Calculated properties

According to PBE0-D3(BJ) on r2SCAN+rVV10 geometries, the reaction Si-O + CH3OH → Si-OCH3 + H-O of one molecule with one Si-O bond in SiO₂ glass (for one 1.64 Å Si–O bond chosen for its low-energy transition state, attacked Si coordinated by 4 O, leaving O by 2 Si, Si–O–Si angle 128°) (remark: a learned potential made the glass) has a calculated gap of the cell at Γ (before the molecule comes) of 8.24 eV, a calculated gap of the cell at Γ (with the molecule beside it, before it reacts) of 6.58 eV, a calculated gap of the cell at Γ (at the transition state) of 8.10 eV and a calculated gap of the cell at Γ (in the product) of 7.92 eV.